Within GGA-PBE, a Cd-on-Ga substitution (Cd_Ga) in GaAlAsBi (R3m, rhombohedral) (site fraction 1/7) (remark: doubtful: it includes the strain energy of another functional's geometry) is found to have a substitution energy E_sub of 0.43 eV.
Sn substituting for Bi in rhombohedral BiAlO3 (R3c) (1 in 8) was studied in MACE-MPA-0 (machine-learned potential), where its substitution energy E_sub equals 0.49 eV.
Within SevenNet-l3i5 (machine-learned potential), a F-on-O substitution (F_O) in Pd3CaO4 (Pm-3n, cubic) (site fraction 1/16) is found to have a substitution energy E_sub of -0.54 eV.
Within GGA-PBEsol, P substituting for S in Hg4STe3 (I-42m) (1 in 4) is found to have a substitution energy E_sub of 0.83 eV.
A Mg-on-Sc substitution (Mg_Sc) (site 2 of 2) in Al3ScN4 (Cm, monoclinic) (site fraction 1/4) was studied in MACE-MPA-0 (machine-learned potential), where its substitution energy E_sub equals 1.93 eV.
Within r2SCAN+D3(BJ), Cu substituting for Cd in Mg4CdO5 (I4/m) (1 in 4) is found to have a substitution energy E_sub of 0.79 eV.
A B-on-C substitution (B_C) (site 4 of 4) in GeSi2C2Sn (P3m1, trigonal) (site fraction 1/12) was studied in SevenNet-l3i5 (machine-learned potential), where its substitution energy E_sub equals 0.32 eV.
S substituting for I in Cs2FI (P4/mbm) (1 in 8) was studied in SevenNet-l3i5 (machine-learned potential), where its substitution energy E_sub equals 2.44 eV.